Calculated properties

According to DFT-LDA, neutral Se_Ga in a sheet of GaSe (64 atoms/cell) (remark: doubtful) has an electron affinity of 5.4 eV. At the rigid-ion Morse (force field) level, Mg3SiO5 in P4/nmm shows a shear modulus (Hill average) of 71.00 GPa, a Young's modulus (Hill average) of 183.3 GPa, an elastic constant C11 of 259.7 GPa, an elastic constant C12 of 70.85 GPa, an elastic constant C13 of 118.2 GPa and an elastic constant C33 of 185.5 GPa. At the DFT-LDA level, a (11-20)-oriented Y2ScInN4 surface in R-3m, No. 166 (6.7-Å-thick slab) shows an ionization potential of 3.8 eV. According to AM05, SnGeSi8 in P1 (remark: doubtful) has a mean electron mass of 0.26 electron masses. At the GGA-PBE level, Se substituting for P (site 1 of 2) in Ga3PSb2 in P3m1 (1 in 6) shows a lattice constant a of 4.253 Å, a lattice constant c of 20.84 Å, a mean distance from the doped site to its 4 nearest neighbours of 2.707 Å and a change in volume per atom of 1.374 %. At the DFT-LDA level, neutral Pt_S in Pt3S2Se4 in C2/m, No. 12 (27 atoms/cell) shows a density of states within about 0.4 eV of the Fermi level of 0.222 states/eV per atom. At the WC level, HfMoP2 in Imm2, No. 44 shows a density of states at the Fermi level of 0.150 states/eV per atom and a mean Fermi velocity of 3.095 10⁵ m/s. At the GGA-PBEsol level, xenotime-type ScAsO4 shows a highest zone-centre vibration of the computed cell of 884.1 cm⁻¹.